[DD-PBE0 on HSE06 geometries] monoclinic HfO₂, S_O-Al_Hf pair, charge 0, spin 1/2, on the O site with 3 Hf at a mean 2.08 Å, about C1 symmetry, nucleus: Hf with 6 O at 2.04 to 2.24 Å and 1 S at 2.71 Å, 2.71 Å from the atom with the most spin (remark: this charge is never the stable one; the isotropic part lacks core polarization): ¹⁷⁷Hf isotropic hyperfine parameter a_iso = 38.1 MHz, dipolar ¹⁷⁷Hf hyperfine coupling constant T (A∥ = a_iso + 2T) = 7.80 MHz